DFT results

Formula & Space group & System & Theory & Remark & Result \\
\hline
amorphous 1:4:1 indium-gallium-zinc oxide & - & H atom (of a hydroxyl; nearest O at 0.970 and 2.42 Å; its O has In at 2.16 Å (which has 6 O), In at 2.45 Å (6 O)) at interstitial H (charge +1; as a hydroxyl; nearest metals In at 2.5 Å, In at 2.7 Å, Ga at 3.0 Å, In at 3.2 Å and In at 3.3 Å) & LAK on r2SCAN geometries & such values missed their lab check, which had only other elements; a learned potential made the glass & ²H quadrupole coupling constant C_Q 0.289 MHz; electric field gradient asymmetry parameter 0.09 \\
monoclinic ZrO2 & P21/c & point defect O_{i}, most stable configuration of each charge state & HSE & not checked against measurements & formation energy change ΔE_form of the defect in charge state 0 for a -1.5% hydrostatic change in cell volume 63 meV; formation energy change ΔE_form of the defect in charge state 0 for a +1.5% hydrostatic change in cell volume -57 meV; formation energy at -2% (001) biaxial strain relative to the unstrained crystal, q = 0 94 meV; formation energy at +2% (001) biaxial strain relative to the unstrained crystal, q = 0 -90 meV; strain-induced shift in formation energy for charge state q = 0, uniaxial stress along [100], ε = -1% 4 meV; strain-induced shift in formation energy for charge state q = 0, uniaxial stress along [100], ε = +1% -5 meV \\
gaseous Cu(acac)(SMe2) & - & name: (acetylacetonato)(dimethyl sulfide)copper & ωB97X-D3(BJ) & - & zero-point energy 5.198 eV \\
breaking of the Si-N bond by HF2⁻(aq) in SiN_x modeled as the cluster SiF3-N(SiH3)2 & - & 1 M etchant, 3 more waters treated explicitly, associative channel & B3LYP-D4/C-PCM & this method missed its lab check; ωB97M-V's Si-N barriers are far below those from measured etch rates & rise in G at 25 °C evaluated between the same two points as the ωB97M-V barrier 28.9 kJ mol⁻¹ \\
bare anatase-phase TiO2 (101) substrate & - & surface Ti atom (bonded to 5 O, and to Cl of the adsorbate; 0.8 Å below the adsorbate-free surface's top heavy atom) beside the adsorbed product of the step MoO2Cl2 → MoO2Cl* + Cl*, surface coverage 0.86 nm⁻² & r2SCAN+rVV10 & the product may have lower forms & d_min(Ti–O) 1.80 angstrom; maximum bond distance r_max(Ti–O) 2.07 angstrom; substrate–adsorbate bond distance d(Ti–Cl) 2.88 angstrom \\
dissociative attachment process e + PO2I → O + POI⁻ in the gas phase & - & - & r2SCAN-D4//ωB97X-D3(BJ) & not checked against measurements & 0 K thermochemical limit for the reaction 3.29 eV \\
Au substituting for Si at the Σ19 (331)[1-10] symmetric tilt grain boundary in diamond-cubic Si & - & substituting for Si 3.9 Å from the boundary plane, charge 0, one solute atom per 0.97 nm² & r²SCAN & not checked against measurements & solute segregation energy, referenced to a substitutional site in bulk Si (negative values favour segregation) -0.38 eV \\
Pt(CH3)(CO)2* decomposition to Pt(CH3)(CO)* + CO* on an Si-terminated PtSi(011) slab with axes labelled so that b < a < c & - & - & harmonic transition-state theory on rev-vdW-DF2 & this method missed its lab check on barriers & log10 of the rate constant of the forward reaction in s⁻¹ at 200 °C 10.8; log10 of the rate constant of the forward reaction in s⁻¹ at 300 °C 11.2; log10 of the rate constant of the forward reaction in s⁻¹ at 400 °C 11.6 \\
reaction of adsorbed CH3OH with adsorbed F to give adsorbed CH3O and adsorbed HF on Ir(111) pre-covered with 11.6 F atoms per nm² & - & 1.03 nm² surface supercell & RPBE//rev-vdW-DF2 & only an estimate, as no saddle converged & E_act vs. separately adsorbed reactants 0.58 eV; coverage-induced shift of the transition-state energy from its clean-surface value, both relative to the gas phase -0.27 eV \\
bare Ru(0001) versus methylated amorphous SiO2 (a model of SiOCH), with 2.8 Si-CH3 and 1.4 OH per nm² & - & initial uptake of bis(ethylcyclopentadienyl)ruthenium after the inhibitor pentanenitrile (100 Pa; a full layer wherever it stays), precursor partial pressure 10 Pa & transition-state theory on rev-vdW-DF2//r2SCAN+rVV10 (no better than guessing on published processes) & this method missed its lab check on sticking probabilities; first steps on ideal surfaces, not a film's selectivity; one patch of a glass that a learned potential made; the slab may have a lower form; this approach missed its lab check on selectivity; uptake on Ru(0001) is rough; uptake on SiOCH may be too high & log10 of the ratio of the uptake rate on Ru(0001) to that on SiOCH at 250 °C 11.8; log10 of the ratio of the uptake rate on Ru(0001) to that on SiOCH at 350 °C 9.2 \\
adsorbed ruthenium cluster of 3 atoms on clean α-Al2O3(0001) & - & unreacted with the surface & GGA-PBEsol & the same calculation in r2SCAN+rVV10 missed its lab check; the flat form isn't level & energy of the heaped or upright form less the flat-lying form 0.33 eV \\
C & Fd-3m & pure shear stress on the (111) plane in the [11-2] direction & GGA-PBEsol & the same calculation in r2SCAN missed its lab check & theoretical strength in shear τ_th (first local maximum of the Cauchy stress) 92.7 GPa \\
gaseous SnMe3(GeH3) & - & name: (germyl)trimethyltin & r2SCAN-D4//ωB97X-D3(BJ) & not checked against measurements; the ion is at best metastable & adiabatic electron affinity (EA_a) 0.06 eV; VDE (anion) 1.20 eV \\
dissociation of adsorbed Mo(PF3)6 into adsorbed Mo(PF3)5 and PF3 on the Si-terminated Mo3Si(110) surface & - & - & rev-vdW-DF2 & - & breaking Mo-P bond distance at the TS 3.81 angstrom; transition-state imaginary-mode wavenumber with immobile slab atoms, sign dropped 30 cm-1; net Bader charge of the adsorbate at the transition state -0.27 e; zero-point vibrational energy correction to the forward reaction barrier -0.05 eV \\
free-standing monolayer MoS2 (2H) under 4% biaxial tension & - & - & r2SCAN+rVV10 & such values missed their lab check & vacuum-referenced valence band maximum -5.90 eV \\
β-Ga2O3 (C2/m) with F on 5.56% of the O sites (3.2×10²¹ cm⁻³) & - & periodic array of neutral dopants, site beside 3 Ga (1 of them tetrahedral), at the undoped r2SCAN lattice, site symmetry m & r²SCAN & not checked against measurements; another form is close in energy, and other methods may prefer it & mean NN distance d_NN of F 2.077 angstrom; minimum nearest-neighbour distance of F 1.935 angstrom; largest first-shell F–neighbor separation 2.148 angstrom; shift of F away from its nominal lattice site 0.12 angstrom; average distance from the original host atom to its nearest neighbors before substitution 1.909 angstrom; average linear lattice expansion if the cell were free to relax 0.762 % \\
the gas-phase protolysis NbBr5 + N2H4 → Nb(NH2NH)Br4 + HBr & - & - & r2SCAN-D4//ωB97X-D3(BJ) & the same calculation in ωB97M-V missed its lab check on activation energies & TS enthalpy at 298 K relative to separated reactants (singlet pathway, step 2 of 2) -58.8 kJ mol⁻¹ \\
Al/Ir-terminated IrAl(110) with adsorbed CH3C(O)CHC(CH2)O & - & - & rev-vdW-DF2 & - & closest C(ads)–Ir(surf) contact 2.23 angstrom; closest C(ads)–Al(surf) contact 2.45 angstrom; closest O(ads)–Al(surf) contact 1.84 angstrom; longest carbon-carbon bond length in the adsorbate 1.50 angstrom; length of the longest C-O bond within the adsorbed species 1.33 angstrom \\
an isolated pair of neutral Ge and Pt atoms & - & lowest electronic state found, relative to the separate atoms & scalar-relativistic LDA & not checked against measurements; lacks spin-orbit coupling, which matters here & two-body interaction energy at 1.6 Å separation 3.729 eV; two-body interaction energy at 1.8 Å separation -3.721 eV; two-body interaction energy at 2 Å separation -6.133 eV \\
gaseous SnCl3(OCH2CF3) & - & name: trichloro(2,2,2-trifluoroethoxo)tin & ωB97M-V without VV10//ωB97X-D3(BJ) & not checked against measurements & isotropic static electronic polarizability 16.0 Å3 \\
gas-phase reaction SiMe3(OCH2CF3) → SiMe3 + OCH2CF3 & - & - & PBE0-D3(BJ) & - & d(Si-O) to the leaving ligand in the reactant 1.670 angstrom; cumulative Wiberg-Mayer bond order of the leaving ligand to the remaining fragment 0.74; relaxed stretching force constant of the bond being broken 396 N/m; atoms-in-molecules (AIM) charge on the leaving ligand in the reactant -0.85 e; vertical bond dissociation energy, electronic energy only 491 kJ mol⁻¹ \\
WSe2 (4 layers, stacked AbA BcB CaC AbA) & - & stacking written from the bottom layer up, anion sites capitalized & optB86b-vdW & not checked against measurements & electrostatic potential offset of layer 2 relative to layer 1 (averaged over each layer's atoms, layers labelled from the bottom) -41.0 mV; electrostatic potential offset of layer 3 relative to layer 2 (averaged over each layer's atoms, layers labelled from the bottom) -50.8 mV; electrostatic potential offset of layer 4 relative to layer 3 (averaged over each layer's atoms, layers labelled from the bottom) -58.4 mV \\
the gas-phase dissociative ionization e⁻ + SiCl(OMe)3 → Si(OMe)3⁺ + Cl + 2 e⁻ & - & - & PBE0-D3(BJ)//ωB97X-D3(BJ) & not checked against measurements & 0 K thermochemical limit for the reaction 11.22 eV \\
β-Si3N4 & - & point defect Cr_{Si}, most stable configuration of each charge state & HSE & the supercell may bias an open shell's anisotropy; not checked against measurements & algebraically smallest eigenvalue of P_ij, the elastic dipole tensor, in the -2 charge state with E_F at the valence-band edge (positive if the crystal expands) 12.6 eV; intermediate principal component of the defect elastic dipole in charge state -2, Fermi energy at the valence-band maximum, positive for a defect that expands the host 21.2 eV; P_max(q = -2, E_F = E_VBM), largest eigenvalue of the elastic dipole tensor (positive = expansion) 21.3 eV \\